| compound | space group | system | functional | remark | result |
|---|---|---|---|---|---|
| α-cristobalite SiO₂(101) surface with 4.9 single silanol groups per nm² | - | gain peak (mostly the antisymmetric deformation of CH3 bonded to N) in the infrared difference spectrum (after less before, reacting groups only, field normal to the surface, 20 cm-1 line width) of the step O-H* + Hf(NEtMe)4 → O-Hf(NEtMe)3* + HNEtMe, cell area 1.6 nm² | r2SCAN+rVV10 | not checked against measurements; the product may have lower forms | IR intensity increase ΔI per cell, as one line of the same peak height 9.6 km/mol |
| amorphous In-Ga oxide (In:Ga = 1:5) | - | In atom (bonded to 6 O at 2.09 to 2.54 Å), defect-free, quenched sample 1 | r2SCAN with semicore states | such values missed their lab check, which had only other elements; a learned potential made the glass; the sign means little, as η is near 1 | nuclear quadrupole interaction constant C_Q(¹¹⁵In) -179 MHz |
| PdSn | Pnma | r2SCAN structure, axes b < a < c | PBEsol + Boltzmann transport with a constant mean free path | the same calculation in r2SCAN missed its lab check | Hall carrier concentration nH at 295 K (from the magnitude of the mean RH) 4.14 ×10²² cm⁻³; Hall mobility at 295 K normalized to a 1 nm mean free path 0.895 cm² V⁻¹ s⁻¹ |
| Cu₆₅O₃₅ in the amorphous state | - | melt-quench model, fixed atomic positions | PBEsol + Kubo-Greenwood | the same calculation in r2SCAN missed its lab check on glasses; the true value may be far higher, owing to localization; a learned potential made the glass | ρ_res 599 μΩ cm |